Computed values

InGaZnO4 (amorphous), O atom (bonded to 3 In; 3.15 Å from the defect) at an O vacancy holding one H (charge +1; as H on metal; the missing O was bonded to 3 In and 1 Zn; nearest metals Zn at 2.1 Å, In at 2.1 Å, In at 2.6 Å, In at 2.8 Å and Ga at 3.0 Å)
functional: r2SCAN meta-GGA
remark: not checked against measurements; a learned potential made the glass; the structure isn't a minimum in HSE06; without the cell's charged background, about 0.2 eV higher per unit of positive charge; with the core hole its sign may differ
initial-state O 1s core-level shift (CLS) from the mean O binding energy in the defect-free film: -0.14 eV
O 1s binding energy shift in the initial-state approximation, relative to the same atom without the defect: -0.04 eV